Simulation summary

Within GGA-PBE, PtPdSi in P3m1 (lattice fixed to that of PtNiSi) is found to have a mean distance to the nearest neighbour of 2.380 Å and a mean distance from the Pd site to its first shell of neighbours of 2.693 Å. Ba3Zr2SnO9 in P4/mmm (under 4 GPa) was studied in revPBE, where its hole mass (harmonic mean over directions) equals 1.221 m_e. TaSi7C8 in P3m1 was studied in PET-OMat-S (machine-learned potential), where its lowest optical phonon at the zone centre (negative if imaginary) equals 58.74 cm⁻¹. Within GGA-PBE, NiCu in C2/m (shear strain of +2.4% between the [001] and [010] directions) is found to have a net magnetic moment of 0.09 μB per atom. Mo4AlC3 in P63/mmc (+3% [11-20] uniaxial strain, lateral dimensions fixed) was studied in r²SCAN, where its mean distance to the nearest neighbour equals 2.211 Å, its shortest distance from C to its first shell of neighbours equals 2.053 Å and its longest distance from C to its first shell of neighbours equals 2.262 Å. MgGeV2O8 in Amm2 (lattice fixed to that of MgSiV2O8) was studied in HSE03, where its calculated band gap equals 1.92 eV. Within GFN1-xTB (tight binding), HfTi6C7 in R-3m ((0001) biaxial strain, ε = -1.5%) is found to have a volume of 9.9 Å³ per atom. RbPb2PBr2 in P-6m2 was studied in r²SCAN, where its calculated smallest direct gap equals 0.562 eV. Within LDA, ZrPtGe in F-43m is found to have an elastic constant C44 of 81.25 GPa, a Poisson's ratio (Hill average) of 0.325, a longitudinal speed of sound in a polycrystal of 4.939 km/s, a transverse speed of sound in a polycrystal of 2.517 km/s and an elastic Debye temperature of 315.7 K. Within LDA, HfCo3B2 in P6/mmm (remark: doubtful) is found to have a density of states within about 0.2 eV of the Fermi level of 0.426 states/eV per atom. Within SevenNet-l3i5 (machine-learned potential), Ta2MoN3 in P-6m2 is found to have a bulk modulus of 332 GPa. MnFePd2 in I-4m2 was studied in PET-OMat-S (machine-learned potential) (remark: not the ground state), where its lowest optical phonon at the zone centre (negative if imaginary) equals 142.8 cm⁻¹.